Computed values

crystal; space group; system; method; remark; result
bare Ru(0001) versus amorphous Si3N4 with 4.3 NH2 and 4.3 NH per nm²; -; "initial uptake of bis(ethylcyclopentadienyl)ruthenium after the inhibitor 1,3-dimethylimidazol-2-ylidene (100 Pa; a layer with a one-molecule gap in each cell wherever it stays), precursor at 10 Pa"; transition-state theory on r2SCAN+rVV10 (no better than guessing on published processes); "this method missed its lab check on sticking probabilities; first steps on ideal surfaces, not a film's selectivity; one patch of a glass that a learned potential made; the slab has a lower form; this approach missed its lab check on selectivity; uptake on Ru(0001) is rough; uptake on Si3N4 is rough"; "orders of magnitude by which uptake on Ru(0001) is faster than on Si3N4 at 150 °C 21.4; orders of magnitude by which uptake on Ru(0001) is faster than on Si3N4 at 250 °C 17.3; orders of magnitude by which uptake on Ru(0001) is faster than on Si3N4 at 350 °C 14.5"
tungstia; #14; sodium in an interstitial position; DD-RSH-CAM; "a lower state may be missing; this method missed its lab check"; "max. stable charge state q 1 e; minimum stable charge state 0.00 e"
added Mg atom in a-TaN; -; relaxed from the largest voids, mean over sites; PBEsol on r2SCAN geometries; "not checked against measurements; a learned potential made the glass; the glass settled further at some sites"; solution energy with respect to elemental bulk Mg 0.06 eV
H at the coincidence interface of Rh(111) with N-terminated wurtzite AlN(000-1); -; one solute atom per 0.75 nm², matched at 4:3 surface cells, rotated by 30°, AlN strained by -0.1% and -0.1%; RPBE; "the same calculation in r2SCAN missed its lab check; an idealized interface, with no sites tried inside the AlN; includes a transfer of charge that parted faces wouldn't have"; ΔW_sep per solute atom (Rice-Wang), solute on the AlN fracture surface, negative for embrittlement -2.58 eV
La on Ru's site in a stack of amorphous SiO2 between Ru(0001) electrodes with 1.1 more O per nm²; -; 1.2 Å from the electrode's outer plane at interface 1, at a site bonded to 1 O + 9 Ru, 10.5×10¹³ per cm²; r2SCAN; "one site in one model; the defect moves or rebonds away from this site"; "nearest-neighbor distance of the La atom, to O 2.5 Å; q_B(La), the net Bader charge 1.61 e"
rupture of the Si–O bond of the HSQ model compound SiH(OSiH3)2–OSiH3 by the F⁻ anion in aqueous media; -; 3 further explicit waters, etchant at 1 mol/L, associative path; ωB97M-V/C-PCM//B3LYP-D4; "this method missed its lab check; the change with temperature is unreliable"; log10 of the reaction rate per bond in 1/s from the Eyring equation at 80 °C with 1 M etchant 1.2
isolated neutral Ga–Sr atom pair; -; lowest electronic state found, head-on collision, by centre-of-mass energy; scalar-relativistic Hartree-Fock; not checked against measurements; "distance of closest approach at 1000 eV 0.611 Å; distance of closest approach at 3000 eV 0.4261 Å"
gas-phase reaction Cr(CO)5(CNMe) → Cr(CO)5 + CNMe; -; CNMe: methyl isocyanide; a collision-limit estimate on CCSD(T)//PBE0-D3(BJ); "not checked against measurements; the program warned about an electronic state"; "log10(k∞,max/s⁻¹) at 200 °C -3.3; log10(k∞,max/s⁻¹) at 300 °C 0.5; log10(k∞,max/s⁻¹) at 400 °C 3.2"
interstitial O at the metastable form of the coincidence interface of C54 TiSi2(001) with N-terminated TiN(111); -; one solute atom per 1.38 nm², matched at 7:19 surface cells, rotated by 4.2°, TiN strained by -3.1% and -3.6%, with a the shortest axis and c the longest; RPBE; "the same calculation in r2SCAN missed its lab check; an idealized interface, with no sites tried inside the TiN; the clean interface may be only metastable; the fracture surfaces are metastable; the host has moments that may be an artifact; the conductor would break within itself first"; ΔW_sep per solute atom (Rice-Wang), solute on the TiN fracture surface, negative for embrittlement 2.61 eV
surface Ru vacancy on Al/Ru-terminated Ru2Al3(103) (Os2Al3 structure); -; ideal cut, lowest-energy termination; PBEsol; "the same calculation in r2SCAN missed its lab check on pure metals' adatoms; uses lower magnetic states in which it wasn't relaxed"; "migration barrier parallel to [010] 1.48 eV; Arrhenius activation energy for diffusion (formation + migration) in direction [010], stoichiometric material at 300 °C 1.67 eV"
epitaxial Ir strained to the in-plane lattice of Au(110); -; 1 monolayer; r2SCAN+rVV10; "includes a change of the substrate itself; a form with a torn or sheared substrate is lower"; "work function Φ 5.15 eV; d_min(first layer–Au_sub) 2.60 Å; Bader charge per atom in the first layer 0.02 e; unsigned Hirshfeld spin moment per atom in the outermost layer 0.00 μB; surface-layer d-band centre with respect to the Fermi level -1.61 eV"
gas-phase dissociation PPhCl2⁺ → PCl2⁺ + Ph; -; -; ωB97M-V//ωB97X-D3(BJ); not checked against measurements; ΔE_diss(0 K) 3.29 eV
the gas-phase reaction Ga(thd)3 → Ga(thd)2 + thd; -; thd: 2,2,6,6-tetramethyl-3,5-heptanedionato; a collision-limit estimate on r2SCAN-D4//PBE0-D3(BJ); not checked against measurements; "log10(k∞,max/s⁻¹) at 200 °C -22.6; log10(k∞,max/s⁻¹) at 300 °C -14.7; log10(k∞,max/s⁻¹) at 400 °C -9.1"
entrance-channel complex of the gas-phase WF6 + N2H4 → W(NH2NH)F5 + HF protolysis; -; singlet; PW6B95-D3(BJ)//ωB97X-D3(BJ); not checked against measurements; ΔH_298 with respect to the isolated reactants -64.2 kJ mol⁻¹
molybdenum; #229; freestanding (111) thin film (t = 1.37 nm), 15 atomic layers, 300 K, current along [10-1]; r2SCAN; not checked against measurements; "ballistic conductance per unit width at E − E_F = -0.2 eV 10.8 G₀/nm; ballistic conductance per unit width at E − E_F = -0.1 eV 8.67 G₀/nm; ballistic conductance per unit width at E − E_F = +0.1 eV 7.61 G₀/nm; ballistic conductance per unit width at E − E_F = +0.2 eV 6.96 G₀/nm"
amorphous HfO2 with a surface OH density of 6.7 nm⁻²; -; "surface O atom (bonded to 2 Hf; accepting an H bond from N; 1.4 Å below the adsorbate-free surface's top heavy atom) beside reacted Zr(NMe2)4 (turned into C8H25N4Zr (with H from the slab, on Hf and O)), coverage 0.84 per nm²"; HSE06 ΔSCF on r2SCAN+rVV10 geometries; "its lab check passed, but had no case like this; one small patch, and a learned potential made the glass; other products may be lower"; "oxygen 1s ionisation energy referred to the adsorbate-free surface's vacuum level after calibration against a single measured line 534.20 eV; oxygen 1s core-electron binding energy shift (ΔCEBE) from the same level in the substrate -0.15 eV"
tetragonal magnesium difluoride; -; yttrium incorporated on the magnesium sublattice, with the pure elements as reservoirs; HSE06; "a hybrid suits this metal reservoir poorly; not checked against measurements"; "defect formation energy at mid-gap -1.94 eV; ground-state defect charge for E_F − E_V = E_g/2 1 e; charge-state +1 formation energy (E_F at the VB maximum) -6.67 eV; charge-state 0 formation energy (E_F at the VB maximum) 2.08 eV"
lone Ru ad-atom directly on GaAs(110), with no layer in between; -; -; transition-state theory on r2SCAN+rVV10; "this method missed its lab check on barriers; it lies within the top layers, so is no ordinary adatom; functionals disagree on its spin"; "adatom hop rate per path along the easy diffusion direction at 25 °C 0.0017 s⁻¹; adatom hop rate per path along the easy diffusion direction at 100 °C 1.9 s⁻¹; adatom hop rate per path along the easy diffusion direction at 250 °C 5500 s⁻¹; adatom hop rate per path along the easy diffusion direction at 400 °C 460000 s⁻¹"
dissociation of adsorbed CHCHC into adsorbed CHC and CH on the Si-terminated (112) surface of tetragonal MoSi2; -; -; optB88-vdW//rev-vdW-DF2; "the same calculation in rev-vdW-DF2 missed its lab check; a much lower path may exist"; E_a from the adsorbed reactant 2.40 eV
initially bare α-quartz SiO2(0001), closed by siloxane bridges, after adsorbing 3.5 HCl per nm²; -; reaction HCl(g) → HCl(surface, split or whole), 1.44 nm² cell; RPBE//r2SCAN+rVV10; "not checked against measurements; a rebuilt layer, which a real surface needn't reach"; "mean energy of reaction for building up this coverage from zero -0.51 eV; avg. reaction energy, initial coverage 2.8 nm⁻², final coverage as stated -0.53 eV"
4H-SiC (0001) surface with the remaining sites H-covered; -; reaction SiH2(g) + CH3* → CH2(SiH3)* (insertion in a surface bond) at a surface Si atom, a neighbouring Si bears H, 0.98 nm² cell; r2SCAN+rVV10; "not checked against measurements; a structure isn't fully relaxed"; "ΔE_ads before reaction (negative if bound) -0.35 eV; reaction energy from separated reactants to product -2.53 eV"
the 180° domain wall on (10-10) in wurtzite ZnS; -; the zigzag inversion boundary IDB*, at -2% biaxial strain across the polar axis; HSE06 on r2SCAN+rVV10 geometries; "not checked against measurements; small changes of the gap are unreliable"; "calculated bandgap energy (of a single domain, on the supercell's k-mesh) 3.36 eV; calculated bandgap energy (with the walls, on the supercell's k-mesh) 3.42 eV; VBM shift relative to a single domain -0.01 eV; conduction-band edge shift relative to a single domain 0.05 eV"
bare ruthenium(0001); -; "reaction RuO4 → RuO3* + O* at a full inhibitor layer of aniline (bound by aniline → C6H6N* + ½ H2; 1.9 per nm²), less one molecule per cell,, 1.57 nm² cell"; r2SCAN+rVV10; "not checked against measurements; an unconfirmed saddle"; "transition-state energy relative to the separated reactants -5.36 eV; ΔE‡ shift of the TS level by the inhibitor (inhibited − uninhibited, best site on each) -0.10 eV"
Mn substituting for Cu at the coincidence interface of Al-terminated θ-CuAl2(001) with O-terminated α-quartz SiO2(0001); -; one solute atom per 1.08 nm², matched at 3:5 surface cells, rotated by 15°, SiO2 strained by 3.5% and -0.4%; PBEsol; "the same calculation in r2SCAN missed its lab check; an idealized interface, with no sites tried inside the SiO2; the partner has distorted; the conductor would break within itself first; the fracture surfaces are metastable; the bare oxygen-rich face may have a lower form"; ΔW_sep per solute atom (Rice-Wang), solute on the CuAl2 fracture surface, negative for embrittlement 0.23 eV